Formula, System, Method, Remark, Result
reaction Al(acac)(CH3)* → Al(CH3)* + acac* on Co(0001), acac: acetylacetonate, rev-vdW-DF2, this method puts whole depositions too far uphill, reaction energy at infinite separation of the adsorbed species 0.80 eV
the gas-phase dissociative ionization e⁻ + C3F6 → CF3CCF2 + F⁺ + 2 e⁻, parent molecule: hexafluoropropene, PBE0-D3(BJ)//ωB97X-D3(BJ), -, 0 K thermochemical threshold energy 22.44 eV
gas-phase reaction MoOF4 + cyclo[NHSiH2NHSiH2] → MoO(cyclo[NSiH2NHSiH2])F3 + HF, second reactant: a molecular model of a silazane ring of two Si; surface modeled: silicon nitride, transition-state theory with Eckart tunneling on r2SCAN-D4//ωB97X-D3(BJ) (ωB97X-V for some structures), not checked against measurements; a structure keeps a stray imaginary mode, log₁₀[k_∞(100 °C)/(cm³ molec⁻¹ s⁻¹)] -17.2; log₁₀[k_∞(200 °C)/(cm³ molec⁻¹ s⁻¹)] -16.7; log₁₀[k_∞(300 °C)/(cm³ molec⁻¹ s⁻¹)] -16.3; log₁₀[k_∞(400 °C)/(cm³ molec⁻¹ s⁻¹)] -16.1
baddeleyite-type HfO2, "Ag_{i} defect, spin state with total moment 0 μB for defect charge +1 and 1 μB for defect charge 0", r²SCAN, one charge is never the lowest (negative U), total mass-weighted distortion ΔQ (+1/0) 2.62 amu^½ Å; largest atomic displacement between the +1 and 0 charge states 0.16 Å